Benchmark for Na3Au(S2O3)2·2H2O (P21/c)

Density
- calculated, r²SCAN: 3.15 g/cm³
- measured: 3.09 g/cm³ (298 K)